Cs$_{2}$O$_{8}$IBr (space group I$\bar{4}$m2) / HSE06 / formation energy referenced to the I41/amd phases of CsO$_{4}$Br and CsO$_{4}$I: 0.984 meV atom⁻¹